DFT results

1. Ti4Nb3Pt2 (P-3m1): r²SCAN lattice constant a 4.450 Å, lattice constant c 8.497 Å
2. BaPdAgSb2 (#67), Bi_Sb (4-fold site), 1 of 12 replaced: GGA-PBEsol substitution energy 0.36 eV
3. CdHgTe2 (#14), V_Te⁰ (site 2 of 2), supercell of 32 atoms: EV93 calculated widest gap near the Fermi level 0.825 eV, calculated gap between filled and empty levels 0.825 eV
4. Y3Zr2N4 (#164), V_N⁰ (site 2 of 2), 36-atom cell, chemical potentials of the pure elements: r2SCAN+SOC formation energy 4.17 eV
5. Mn8In (#139): BEEF-vdW calculated band gap 0.00 eV
6. Au5Al (#189): MACE-MPA-0 (machine-learned potential) shear modulus (Hill average) 14.29 GPa, Young's modulus (Hill average) 41.40 GPa, elastic constant C11 143.1 GPa, elastic constant C12 121.1 GPa, elastic constant C13 125.7 GPa, elastic constant C33 180.6 GPa
7. Ba2LaRuO6 (#148), Se_O, 1 of 18 replaced: GGA-PBEsol (remark: not the ground state) net spin moment of the cell 8.958 μB, largest spin moment on one atom 1.644 μB
8. RhTeBr (#156), atomically thin sheet, 1 monolayer: r2SCAN+D3(BJ) (remark: doubtful) electron affinity 3.91 eV
9. NiAu3(110) (#123), slab thickness = 10.2 Å: r²SCAN work function 5.13 eV
10. C15 TaV2 (#227), Ga_V, 1 of 16 replaced: BEEF-vdW density of states within about 0.4 eV of the Fermi level 1.017 states/eV per atom
11. WMoTe4 (#31): DFT-LDA (remark: doubtful: it includes the strain energy of another functional's geometry) formation energy -0.19 eV per atom
12. Gd2YZn6Al6 (Fmmm): GGA-PBEsol volume 18.0 Å³ per atom